Simulation summary

GaAl$_5$PAs$_5$ (#156)
functional: v2-sregTM
theoretical smallest direct gap: 1.637 eV

SrNiGe$_3$ (strontium nickel germanide) (#42)
functional: TM
theoretical band gap: 0.00 eV

tetragonal strontium carbide (#139), -2.4% (110) biaxial strain
functional: vdW-DF-cx
energy relative to the unstrained cell: 11.81 meV/atom
mean in-plane stress, positive in tension: -4.474 GPa

Na2LaBiSe3S (Pm)
functional: optB88-vdW
energy of formation: -1.41 eV per atom

AlB2PAs2 (Imm2)
functional: DFT-HSE06
theoretical smallest direct gap: 2.096 eV

ordered MgSe$_{0.5}$Te$_{0.5}$ (#160)
functional: DFT-PBEsol
lowest optical phonon at the zone centre (negative if imaginary): 44.08 cm⁻¹
mean lattice thermal conductivity at 300 K: 9.012 W/(m K)
lattice thermal conductivity across the c axis at 300 K: 9.764 W/(m K)
lattice thermal conductivity along the c axis at 300 K: 7.507 W/(m K)
mean lattice thermal conductivity at 300 K with a single isotope of each element: 9.380 W/(m K)

Hf-Rh-Pt-Au compound HfRhPtAu (#47)
functional: DFT (LDA)
volume: 15.5 Å³ per atom

ordered MoS$_{0.5}$SeTe$_{0.5}$ (#6), +1% (001) biaxial strain
functional: rVV10
energy relative to the unstrained cell: 2.464 meV/atom
mean in-plane stress, positive in tension: 1.775 GPa